| crystal | space group | system | theory | density of states within about 0.4 eV of the Fermi energy [states/eV per atom] |
|---|---|---|---|---|
| LaScHfPt₂ | No. 119 | substitutional Zr impurity at the Hf site, 11.1% Zr substitution | DFT-PBEsol | 0.834 |